Simulation summary

| Crystal | Symmetry | Case | Method | Remark | Result |
|---|---|---|---|---|---|
| CsBrF6 | R-3m | on the lattice of CsClF6 | DFT-HSE06 | - | calculated Eg 5.19 eV |
| WRh3 | No. 221 | - | WC | - | density of states N(E) averaged over approximately EF ± 0.2 eV 0.734 states/eV per atom; ⟨vF⟩ 3.896 10⁵ m/s |
| IrSF | No. 156 | - | rev-vdW-DF2 | - | stiffness matrix element C13 30.30 GPa; stiffness matrix element C33 43.68 GPa; stiffness matrix element C44 21.10 GPa; Hill-averaged Poisson ratio 0.253 |
| Ga8P7As | No. 42 | - | DFT-PBEsol | doubtful | CBM effective mass 0.40 m₀ |
| AgAlSTe | Cc | P1 order with 67% unlike pairs | SevenNet-l3i5 (machine-learned potential) | - | ΔE relative to the I212121 configuration -8.446 meV/atom |
| LaAuSeSO8 | No. 156 | - | evGW@r2SCAN | - | calculated smallest valence-to-conduction band gap at the same k-point 5.193 eV |
| Cd4Bi2O | I4/mmm | - | DFT (LDA) | doubtful: it includes the strain energy of another functional's geometry | ΔHf -0.16 eV/atom |
| MnBAsO | No. 26 | under 6 GPa pressure | DFT-PBEsol | - | magnetic moment 0.00 μB per atom |
| Cs4Hg4Tl4BiSb3 | R3m | - | PET-OMat-S (machine-learned potential) | - | stiffness matrix element C11 22.29 GPa; stiffness matrix element C12 24.64 GPa; stiffness matrix element C13 8.10 GPa; stiffness matrix element C33 14.52 GPa; stiffness matrix element C44 4.76 GPa |
| Br | No. 12 | - | HSE06+D3(BJ) | - | calculated smallest valence-to-conduction band gap at the same k-point 1.675 eV |
| Mn2Al | No. 139 | +1% biaxial strain parallel to (110), zero out-of-plane strain | DFT-HSE06 | - | calculated Eg 0.00 eV |
| monoclinic AlNbO4 | No. 12 | shear strain of +1.5% between the [100] and [010] directions | DFT-HSE06 | doubtful | orientationally averaged effective hole mass (harmonic average) 2.825 m₀ |